DFT results

Compound & Space group & Case & lab value & Method & Remark & Result \\
\hline
GeSi3 & R3m & at 1 GPa & - & PBEsol & - & mean atomic volume 21 A^3/atom \\
PtNi$_{3}$Ge$_{2}$Si$_{2}$ & Pm, No. 6 & -1.5% biaxial strain parallel to (001), zero out-of-plane strain & - & PET-OMat-S (machine-learned potential) & - & total energy per atom referenced to zero strain 6.953 meV/atom; average in-plane stress (tensile positive) -5.609 GPa \\
ZrTiS4 & P-4m2 & - & - & HSE06 & - & calculated band gap E$_{g}$ 1.0 eV \\
WTiCN & P$\bar{3}$m1, No. 164 & (0001) biaxial strain, ε = -0.75% & - & PBEsol & - & total density of states (TDOS) at E$_{F}$ 0.707 states/eV per atom; total energy per atom referenced to zero strain 1.901 meV/atom; average in-plane stress (tensile positive) -4.000 GPa \\
silver indium sulfide (AgInS$_{2}$) & Aem2, No. 39 & - & - & PET-OMAD-S (machine-learned potential) & - & energy relative to the I$\bar{4}$2d ordering 37.44 meV/atom \\
L12 Pt3Ni & Pm-3m & - & - & MEAM (force field) & - & mean atomic volume 14 A^3/atom \\
anatase titanium dioxide & I4$_{1}$/amd, No. 141 & - & band gap 3.2 eV (anatase, bulk) & HSE03 & - & calculated band gap E$_{g}$ 3.4 eV \\
ZrPtS2Se2 & - & sheet & - & LDA & doubtful & electron affinity χ 5.3 eV \\
Al3PAs2 & P3m1 & +0.5% biaxial strain in the (0001) plane & - & GFN1-xTB (tight binding) & - & total energy per atom referenced to zero strain 0.472 meV/atom; average in-plane stress (tensile positive) 0.687 GPa \\
ordered PtGe$_{0.25}$Si$_{0.75}$ & Cmc2$_{1}$, No. 36 & (001) biaxial strain, ε = -1% & - & PBE & - & mean atomic volume 16 A^3/atom \\
ScInO$_{3}$ & R3c, No. 161 & - & - & SevenNet-l3i5 (machine-learned potential) & without LO-TO splitting & highest Γ-point phonon frequency 595 cm⁻¹ \\
ZrAgZnC$_{2}$ & I$\bar{4}$m2, No. 119 & at 6 gigapascals & - & MACE-MPA-0 (machine-learned potential) & - & mean atomic volume 18 A^3/atom \\